First-principles data

Task: estimate the r²SCAN+rVV10 result for C3H6ClN3 (space group P21/c).
Answer: mean electron effective mass 6.60 m_e